Task: estimate the HSE result for Y₂CuPO₂ [P6₃/mmc].
Answer: theoretical direct band gap 0.94 eV and theoretical Eg (with SOC) 0.89 eV

Q: What does G0W0 from r²SCAN give for Ge₁₂Si₅ [Fd3̄m] (start: r²SCAN)?
A: The smallest vertical quasi-particle gap at the G₀W₀ level with an r²SCAN reference is 1.55 eV and the Eg,dir − Eg (G0W0 on r2SCAN) is 0.00 eV.

Q: What does r²SCANh give for SrAg₇FeV₇F₄₈ [C2/m]?
A: The cell volume per atom is 13.3 Å3/atom.

Task: estimate the r²SCAN result for CrRu₃ [P6₃/mmc].
Answer: formation energy per atom 0.04 eV/atom

Task: estimate the r²SCAN result for a (100) slab of ThPa₃NbV₄Si₃O₂₈ [P1] (on: anion).
Answer: energy of adsorption Ead of H bound to an anion -1.90 eV

Q: What does the study of adsorption in HSE06+D4 (starting from r²SCAN's structures) give for a (100) slab of BeGa₂SiAs₄ [I4̄] (slab: large)?
A: The CO adsorption energy (HSE06+D4) is -1.17 eV.

Task: estimate the r²SCAN result for FeIr₂Be [Fm3̄m].
Answer: magnetic moment 1.03 μB/atom

Q: What does r²SCAN give for Ag3NbO4 [C2/c]?
A: The cell volume per atom is 13.9 Å3/atom.

Measurements on CaTh(PO4)2 (brabantite (monazite type), P21/c) find a density of 5.2 g/cm³ (natural mineral with minor rare earths, U and Si).
Q: What does r²SCAN give for calcium thorium phosphate [Pmmn]?
A: The mass density is 4.90 g/cc, the signed distance to the hull of all other phases (positive above) is 7 meV atom⁻¹ and the cohesive energy is 6.34 eV/atom.

Measurements on SiC (cubic, beta, F-43m) find a formation enthalpy of -65.3 kJ/mol (298.15 K).
Task: estimate the r²SCAN result for SiC [Pbam].
Answer: formation energy per atom -0.27 eV/atom

Task: estimate the r²SCAN+U result for PbZn₂O₄ [P4₁22].
Answer: magnetic moment 0.00 μB/atom

Task: estimate the r²SCAN result for a (110) slab of lithium bismuthate [Pccn].
Answer: surface energy γ 0.94 J/m2

Task: estimate the r²SCAN result for CeSn₃O₈ [P2/c].
Answer: cell volume per atom 12.5 Å3/atom

Q: What does rev-vdW-DF2 give for WBSe₃ [P3̄m1]?
A: The theoretical band gap is 1.25 eV.

Task: estimate the r²SCAN+rVV10 result for Ag₃Si₅As₆ [I4̄3m].
Answer: magnetic moment 0.00 μB/atom

Task: estimate the r²SCAN result for a (012) slab of Na₇O₂(PO₄) [P2₁].
Answer: surface energy γ 0.58 J/m2